formula	space group	theory	result
In2GaAs3	#119	the study of doping limits (r²SCAN, against HSE06's band edges)	EF − EV at the p-type doping limit -0.68 eV; n-type doping limit below the CBM -1.03 eV
praseodymium oxytelluride	#139	the study of doping limits (r²SCAN, against HSE06's band edges)	EF − EV at the p-type doping limit -0.28 eV